- BiSbTe$_{3}$ (P2$_{1}$/m), ε$_{biax}$ = +0.5% in the (001) plane: DFT-LDA energy difference ΔE with respect to the unstrained lattice 0.330 meV atom⁻¹, mean in-plane stress (negative in compression) 0.315 GPa
- barium hydride fluoride (F$\bar{4}$3m), lattice parameters set to SrHF values: GGA-PBEsol calculated lowest direct bandgap 3.517 eV
- Sn$_{2}$Ge$_{3}$Si$_{7}$ (P3m1): SevenNet-0 (machine-learned potential) lowest optical-branch frequency at the BZ center (negative for an imaginary mode) 32.35 1/cm
- ScCu2InO4 (C2/m), +0.75% uniaxial strain along [001]: r²SCAN CBM effective mass 0.53 m_0
- TaNbO$_{5}$ (Pm): DFT-LDA (remark: doubtful) CBM effective mass 0.69 m_0
- magnesium metastannate (P4mm): GGA-PBEsol (remark: doubtful: it includes the strain energy of another functional's geometry) enthalpy of formation -1.69 eV/atom
- CuAu-ordered Ga2PAs (P-4m2), -0.5% biaxial strain in the (001) plane: r2SCAN+rVV10 energy difference ΔE with respect to the unstrained lattice 0.585 meV atom⁻¹, mean in-plane stress (negative in compression) -0.730 GPa
- Hf3SnO8 (C2/m): r²SCAN V/N 12.4 Å^3/atom
- Sn$_{2}$PbSi$_{5}$ (Pm), +3.6% (001) biaxial strain, out-of-plane dimension fixed: LAK DOS near E$_{F}$ (about ±0.2 eV) 0.012 states/eV per atom
- Na$_{3}$AgS$_{2}$ (Ibam), ε$_{biax}$ = +0.5% in the (001) plane: GGA-PBEsol lowest optical-branch frequency at the BZ center (negative for an imaginary mode) 22.59 1/cm, mean electronic dielectric constant ε$_{∞}$ 4.177, static refractive index n(0) averaged over directions 2.044
- Ti2HgO2 (P4mm): MACE-MPA-0 (machine-learned potential) (remark: without LO-TO splitting) highest phonon wavenumber at q = 0 (without LO–TO splitting) 493 1/cm
- CuAgCr2Ti2S8 (Imm2), +3% uniaxial strain along [100]: HSE calculated bandgap 0.60 eV
- TiVI$_{6}$ (P$\bar{3}$1m), +1% [0001] uniaxial strain: HSEsol largest local spin magnetic moment μ$_{spin}$ 2.463 μ_B
- Li$_{7}$Ag$_{2}$N$_{3}$ (R$\bar{3}$m), +1.8% [1$\bar{1}$00]/[0001] shear strain: GGA-PBEsol calculated lowest direct bandgap 1.217 eV
- CaAuAs (P6$_{3}$/mmc), ε$_{biax}$ = -1% in the (10$\bar{1}$0) plane: PET-OMat-S (machine-learned potential) energy difference ΔE with respect to the unstrained lattice 1.241 meV atom⁻¹, mean in-plane stress (negative in compression) -0.897 GPa
- Ta$_{3}$Nb$_{4}$N$_{7}$ (C2/m): MACE-MPA-0 (machine-learned potential) V/N 11.1 Å^3/atom